formula & space group & system & method & result \\
\hline
V5MnRu4 & P4/mmm & (101) surface, 11.5 Å film & GGA-PBEsol & N(E) within ~0.2 eV of E_F 0.925 states/eV per atom \\
Fe2CoNi & R3m, No. 160 & - & r2SCAN+rVV10 & N(E) within ~0.2 eV of E_F 0.828 states/eV per atom; ⟨v_F⟩ 3.137 10⁵ m/s; near-E_F spin polarization -68.06 %; largest local spin magnetic moment μ_spin 2.869 μB \\
MgLaSn & I4/mmm, No. 139 & - & r²SCAN & N(E) within ~0.2 eV of E_F 0.468 states/eV per atom \\
CaRhNiSi2 & I-4m2, No. 119 & - & r2SCAN+rVV10 & N(E) within ~0.2 eV of E_F 0.537 states/eV per atom \\